Calculated properties

TASK on r2SCAN+rVV10 geometries gives 2H-MoTe2 (P63/mmc) with O on 6.25% of the Te sites (1.6×10²¹ cm⁻³) (bulk layered crystal, periodic array of neutral dopants, at the undoped r2SCAN+rVV10 lattice, no spin-orbit coupling) (remark: not checked against measurements) a calculated in-gap impurity band centroid above the valence band edge of 0.61 eV, a calculated minimum energy E_min of the impurity-derived gap states (vs. VBM) of 0.29 eV, a calculated energy above the VBM of the top of the impurity band in the bandgap of 0.78 eV, a proportion of in-gap impurity band states occupied by electrons of 0.0 %, a fraction of the in-gap impurity band localized on O of 0.0 % and a weight of the in-gap impurity band on the neighbors of O of 76 %. LAK on r2SCAN geometries predicts that BAs (F-43m) with Cd on 6.25% of the B sites (2.3×10²¹ cm⁻³) (periodic array of neutral dopants, at the undoped r2SCAN lattice, no spin-orbit coupling) (remark: not checked against measurements; its carriers are neither clearly free nor bound; the valence band edge is ill-defined) has a calculated in-gap impurity band centroid above the valence band edge of 0.05 eV, a calculated minimum energy E_min of the impurity-derived gap states (vs. VBM) of -0.37 eV, a calculated energy above the VBM of the top of the impurity band in the bandgap of 0.62 eV, a proportion of in-gap impurity band states occupied by electrons of 59 %, a fraction of the in-gap impurity band localized on Cd of 14 % and a weight of the in-gap impurity band on the neighbors of Cd of 32 %. HSE06 on r2SCAN geometries predicts that InGaZnO4 (R3m) with I on 6.25% of the O sites (3.1×10²¹ cm⁻³) (crystal with Ga and Zn in separate layers, periodic array of neutral dopants, site beside 1 Ga and 3 Zn, at the undoped r2SCAN lattice, no spin-orbit coupling) (remark: not checked against measurements; the structure may be peculiar to so small a cell; its carriers are neither clearly free nor bound; the valence band edge is ill-defined) has a calculated in-gap impurity band centroid above the valence band edge of 0.22 eV, a calculated minimum energy E_min of the impurity-derived gap states (vs. VBM) of -0.01 eV, a calculated energy above the VBM of the top of the impurity band in the bandgap of 0.38 eV, a proportion of in-gap impurity band states occupied by electrons of 100 %, a fraction of the in-gap impurity band localized on I of 36 % and a weight of the in-gap impurity band on the neighbors of I of 10 %. LAK on r2SCAN geometries gives Fd-3m Si with [O_Si] = 1.5×10²¹ cm⁻³ (3.12% of lattice sites) (neutral dopant superlattice, r2SCAN cell parameters of the undoped host, mm2 (C2v) symmetry at the dopant, SOC excluded) (remark: not checked against measurements; the host is distorted throughout the cell) a calculated in-gap impurity band centroid above the valence band edge of 0.98 eV, a calculated minimum energy E_min of the impurity-derived gap states (vs. VBM) of 0.78 eV, a calculated energy above the VBM of the top of the impurity band in the bandgap of 1.32 eV, a proportion of in-gap impurity band states occupied by electrons of 0.0 %, a fraction of the in-gap impurity band localized on O of 2 % and a weight of the in-gap impurity band on the neighbors of O of 50 %. TASK on r2SCAN geometries gives P-substituted AlN (P63mc, N-site dopant fraction 2.78%, dopant concentration 1.3×10²¹ cm⁻³) (periodic charge-neutral doping, pristine r2SCAN lattice constants, SOC not included) (remark: not checked against measurements; the valence band edge is ill-defined) a calculated in-gap impurity band centroid above the valence band edge of 0.54 eV, a calculated minimum energy E_min of the impurity-derived gap states (vs. VBM) of 0.21 eV, a calculated energy above the VBM of the top of the impurity band in the bandgap of 0.80 eV, a proportion of in-gap impurity band states occupied by electrons of 100 %, a fraction of the in-gap impurity band localized on P of 37 % and a weight of the in-gap impurity band on the neighbors of P of 13 %. LAK on r2SCAN geometries gives Sb-substituted CdTe (F-43m, 1.56% Sb occupancy on the Te site, 2.3×10²⁰ cm⁻³) (without spin-orbit coupling, r2SCAN+rVV10 cell size and shape kept as before doping, periodically spaced neutral dopants) (remark: not checked against measurements; its carriers are neither clearly free nor bound; the valence band edge is ill-defined) a calculated in-gap impurity band centroid above the valence band edge of 0.06 eV, a calculated minimum energy E_min of the impurity-derived gap states (vs. VBM) of 0.03 eV, a calculated energy above the VBM of the top of the impurity band in the bandgap of 0.12 eV, a proportion of in-gap impurity band states occupied by electrons of 72 %, a fraction of the in-gap impurity band localized on Sb of 19 % and a weight of the in-gap impurity band on the neighbors of Sb of 10 %.